Simulation summary

- InPtAgGa (space group F-43m), on the lattice of MgPtAgGa: DFT-r2SCAN density of states within about 0.2 eV of the Fermi level 0.305 states/eV per atom, mean Fermi velocity 7.815 10⁵ m/s
- AlB2-type VB2 (space group P6/mmm): vdW-DF-cx density of states within about 0.2 eV of the Fermi level 0.403 states/eV per atom, mean Fermi velocity 4.941 10⁵ m/s
- CsCl-type iron rhodium: optB88-vdW density of states within about 0.2 eV of the Fermi level 1.112 states/eV per atom, mean Fermi velocity 2.953 10⁵ m/s, spin polarisation near the Fermi level -78.56 %, largest spin moment on one atom 3.104 μB, Drude plasma energy (mean over directions) 5.919 eV, resistivity times mean free path, ρλ (mean over directions) 6.664 10⁻¹⁶ Ω m² [experimental value: ordered moment 3.1 μB (ordered, for Fe, ferromagnetic phase, approximate)]
- trigonal Ga3NAs2 (space group P3m1): r²SCAN+D3(BJ) density of states within about 0.2 eV of the Fermi level 0.091 states/eV per atom
- monoclinic PtReS4 (space group P2/m): DFT-PBE density of states within about 0.2 eV of the Fermi level 0.545 states/eV per atom
- tetragonal MgN2 (space group I4/mmm): DFT-PBEsol density of states within about 0.2 eV of the Fermi level 0.506 states/eV per atom, mean Fermi velocity 4.292 10⁵ m/s
- CrPTe4, sheet: DFT (LDA) density of states within about 0.2 eV of the Fermi level 0.355 states/eV per atom, spin polarisation near the Fermi level 31.05 %, largest spin moment on one atom 2.684 μB
- orthorhombic MnCoPtNi (space group Pmm2), +0.5% (100) biaxial strain: TPSS density of states within about 0.2 eV of the Fermi level 0.839 states/eV per atom, mean Fermi velocity 2.926 10⁵ m/s, spin polarisation near the Fermi level -28.00 %, largest spin moment on one atom 3.319 μB
- tetragonal Sr2TiNbO6 (space group P4/mmm): DFT-PBE density of states within about 0.2 eV of the Fermi level 0.212 states/eV per atom
- orthorhombic Sn2Si2CGe3 (space group Amm2), uniaxial strain ∥ [010]: +1.5%, transverse dimensions constant: DFT-PBEsol density of states within about 0.2 eV of the Fermi level 0.193 states/eV per atom, energy relative to the unstrained cell 1.450 meV/atom, uniaxial stress, positive in tension 1.647 GPa
- cubic Ag3Sn (space group Fm-3m): DFT (LDA) density of states within about 0.2 eV of the Fermi level 0.218 states/eV per atom, mean Fermi velocity 11.71 10⁵ m/s
- trigonal TlGaPAs (space group P3m1), uniaxial [0001] strain of +1%: DFT-PBEsol (remark: doubtful) density of states within about 0.2 eV of the Fermi level 0.048 states/eV per atom